{"compound": "Zr3TaC4", "space_group": "R-3m", "system": "neutral Zr vacancy defect (VZr) (site 2 of 2), supercell size: 32 atoms, reference: pure elements", "method": "GGA-PBEsol", "remark": "doubtful: it includes the strain energy of another functional's geometry", "E_f [eV]": 9.3}
{"compound": "ordered Sb2Se1.5Te1.5", "space_group": "P1", "system": "neutral Te antisite on the Se site (TeSe) (site 2 of 3), supercell size: 30 atoms, reference: pure elements", "method": "PBE+D3(BJ)", "E_f [eV]": 0.2}
{"compound": "ZrCuSi2", "space_group": "P4/nmm", "system": "neutral interstitial B atom (B_i), -1% biaxial strain in the (001) plane of the ordered structure, 32-atom supercell, referenced to the pure elements", "method": "PET-OMAD-S (machine-learned potential)", "E_f [eV]": 0.8}
{"compound": "Cd2AsBr", "space_group": "P3m1", "system": "neutral Br vacancy defect (VBr), supercell size: 36 atoms, reference: pure elements", "method": "SevenNet-l3i5 (machine-learned potential)", "E_f [eV]": 2.1}
{"compound": "BiSbSeTe2", "system": "neutral Te vacancy defect (VTe) (site 4 of 4) in a sheet, supercell size: 20 atoms, reference: pure elements", "method": "GGA-PBEsol", "E_f [eV]": 1.1}
{"compound": "ordered Ta0.25Nb0.75", "space_group": "Fm-3m", "system": "neutral interstitial H atom (H_i), Ta-rich limit, 32-atom supercell", "method": "GGA-PBE", "E_f [eV]": -0.4}
{"compound": "δ-Pd2Al3", "space_group": "P-3m1", "system": "neutral interstitial B atom (B_i), Al-rich limit, 30-atom supercell", "method": "r2SCAN meta-GGA", "E_f [eV]": 2.7}
{"compound": "CaB3C3", "space_group": "R3m", "system": "neutral B vacancy defect (VB), supercell size: 28 atoms, reference: pure elements", "method": "GGA-PBE", "remark": "doubtful: it includes the strain energy of another functional's geometry", "E_f [eV]": 1.3}
{"compound": "Ti2TaAl5", "space_group": "P4/mmm", "system": "neutral Ta vacancy defect (VTa), supercell size: 32 atoms, reference: pure elements", "method": "GGA-PBE", "remark": "doubtful: it includes the strain energy of another functional's geometry", "E_f [eV]": 1.4}
{"compound": "Ba2ZrNbO6", "space_group": "P4/mmm", "system": "neutral O vacancy (next to 1 Nb and 1 Zr), 30-atom cell, from the pure elements", "method": "GGA-PBEsol", "E_f [eV]": 6.5}
{"compound": "Hf2Zr4CN5", "space_group": "P3m1", "system": "neutral N vacancy defect (VN) (site 5 of 5), supercell size: 36 atoms, reference: pure elements", "method": "GGA-PBE", "remark": "doubtful: it includes the strain energy of another functional's geometry", "E_f [eV]": 3.5}
{"compound": "ordered Ga0.6Al0.4P", "space_group": "Cm", "system": "neutral Ga vacancy defect (VGa) (site 1 of 3), supercell size: 30 atoms, reference: pure elements", "method": "PBEsol+D3(BJ)", "remark": "doubtful: it includes the strain energy of another functional's geometry", "E_f [eV]": 4.7}
{"compound": "In3GaSe3S", "space_group": "P3m1", "system": "neutral S antisite on the Se site (SSe) (site 1 of 3), supercell size: 32 atoms, reference: pure elements", "method": "PBE+D3(BJ)", "remark": "doubtful", "E_f [eV]": -0.3}
{"compound": "MoCrAlC", "space_group": "P6_3mc", "system": "neutral Al antisite on the Mo site (AlMo), supercell size: 32 atoms, reference: pure elements", "method": "PET-OMat-S (machine-learned potential)", "E_f [eV]": 0.8}
{"compound": "SnPtS2Se2", "space_group": "P3m1", "system": "neutral interstitial Sn (Sn_i), supercell size: 24 atoms, reference: pure elements", "method": "MACE-MPA-0+D3(BJ) (machine-learned potential)", "E_f [eV]": 0.1}
{"compound": "HfPtSi", "space_group": "Pnma", "system": "neutral Pt vacancy defect (VPt), supercell size: 24 atoms, reference: pure elements", "method": "SevenNet-l3i5 (machine-learned potential)", "E_f [eV]": 2.5}
{"compound": "WMoSeTe3", "space_group": "P3m1", "system": "neutral interstitial O atom (O_i), supercell size: 24 atoms, reference: pure elements", "method": "DFT-LDA", "remark": "doubtful: it includes the strain energy of another functional's geometry", "E_f [eV]": -1.2}
{"compound": "Bi2O2S", "space_group": "Fmmm", "system": "neutral S vacancy defect (VS), supercell size: 25 atoms, reference: pure elements", "method": "optB88-vdW", "remark": "doubtful: it includes the strain energy of another functional's geometry", "E_f [eV]": 3.2}
{"compound": "Ba2ZrHfO6", "space_group": "P4/mmm", "system": "neutral O vacancy defect (VO) (next to 1 Hf and 1 Zr), supercell size: 30 atoms, reference: pure elements", "method": "GGA-PBE", "E_f [eV]": 6.5}
{"compound": "In6P5As", "space_group": "C222", "system": "neutral P vacancy (site 2 of 3), 24-atom cell, from the pure elements", "method": "r2SCAN meta-GGA", "E_f [eV]": 2.8}
{"compound": "TaMo3S6Se2", "space_group": "Pm", "system": "neutral Mo interstitial, 24-atom cell, from the pure elements", "method": "PET-OMat-S (machine-learned potential)", "remark": "doubtful: it includes the strain energy of another functional's geometry", "E_f [eV]": 0.7}
{"compound": "LaYO3", "space_group": "P3m1", "system": "neutral Y antisite on the La site (YLa), referenced to the elemental phases, 30 atoms per supercell, biaxial ε∥ = +2% in (0001)", "method": "r2SCAN meta-GGA", "remark": "doubtful: it includes the strain energy of another functional's geometry", "E_f [eV]": -0.4}
{"compound": "SiGe", "space_group": "Pm", "system": "neutral Si vacancy (site 3 of 4), 32-atom cell, Ge-rich", "method": "DFT-LDA", "remark": "doubtful: it includes the strain energy of another functional's geometry", "E_f [eV]": 2.9}
{"compound": "Bi2InSbTe6", "system": "neutral Bi vacancy defect (VBi) (site 2 of 2) in a sheet, supercell size: 20 atoms, reference: pure elements", "method": "SevenNet-0 (machine-learned potential)", "E_f [eV]": 1.4}